{"compound": "ordered Cd0.5Zn0.5Se0.25Te0.75", "space_group": "R3m, no. 160", "method": "HSE", "computed electronic band gap [eV]": 1.37}